compound & symmetry & system & method & E_f [eV] \\
\hline
double perovskite MoCaBa₂O₆ & - & neutral v_Mo, molybdenum-rich environment & r²SCAN & 15.29 \\
TaVO4 & I41md & neutral V vacancy, V-rich & r2SCAN+U & 5.60 \\
cubic BAs & F-43m & neutral As vacancy, As-rich & r²SCAN & 5.84 \\
rhombohedral Sb2Te3 & R-3m & neutral Te vacancy, site 6c at 0 0 0.21, Te-rich & r2SCAN+rVV10 & 1.60 \\
BaZnOS & Cmcm & neutral O vacancy, O-rich & r²SCAN & 4.69 \\
CdNd₂Ge₂ & P4/mbm & neutral v_Nd, neodymium-rich environment & r²SCAN & 3.82 \\
V₂TiO₄ & Fd3̄m & neutral Va_V, vanadium-rich environment & r2SCAN+U & 1.54 \\
La3Se4 & I-43d & neutral La vacancy, La-rich & r2SCAN+rVV10 & 1.83 \\
CuSi₂P₃ & Imm2 & neutral v_Cu, copper-rich environment & r²SCAN & 1.05 \\
monoclinic wolframite-type cupric tungstate & P2/c & neutral v_W, tungsten-rich environment & r²SCAN & 12.46 \\
Gd₂SiO₅ (gadolinium orthosilicate) & C2/c & neutral v_O, 8f site at (0.2, 0.14, 0.67), O-rich conditions & r²SCAN & 6.14 \\
tetragonal yttrium(III) phosphate & - & neutral v_P, phosphorus-rich environment & r²SCAN & 14.03 \\
CuP₂O₆ (cupric metaphosphate) & C2/c & neutral v_P, 8f site at (0.19, 0.01, 0.2), P-rich conditions & r²SCAN & 10.64 \\
RhMo₃B₃ & Cmcm & neutral v_Mo, 8f site at (0, 0.29, 0.11), Mo-rich conditions & r²SCAN & 2.64 \\
Ag2GaAlO4 & P-3m1 & neutral Al vacancy, Al-rich & r²SCAN & 11.52 \\
trirutile iron(III) tellurate & - & neutral v_Te, tellurium-rich environment & r2SCAN+U & 10.26 \\